compound & system & functional & remark & E − E$_{wz}$ [meV per formula unit] \\
\hline
rock salt GaN with Mg on 4.17% of the cation sites and Ti on 4.17% of the cation sites & stress-free, one quasi-random Ga44Mg2Ti2N48 cell & HSE06 on r²SCAN+rVV10 geometries & the same calculation in r2SCAN+rVV10 missed its lab check & 838.0 \\
rock salt AlN with Ca on 12.5% of the cation sites and Si on 12.5% of the cation sites & stress-free, one quasi-random Al36Ca6Si6N48 cell & r2SCAN meta-GGA & the same calculation in r2SCAN+rVV10 missed its lab check & 455.1 \\